{"compound": "ThFeSbN", "space_group": "P4/nmm", "method": "r²SCAN", "formation enthalpy [eV per atom]": -1.07}